Calculated properties

## TaTiMo₂ in P2/m
PBE results
average distance from the Ti site to its 8 nearest neighbors: 2.774 Å

## RuCoTi2Si8 in P2/m
PBE results
average distance from the Ti site to its 8 nearest neighbors: 2.663 Å

## CaTiPd4P4 in C2/m
r2SCAN results
average distance from the Ti site to its 8 nearest neighbors: 2.782 Å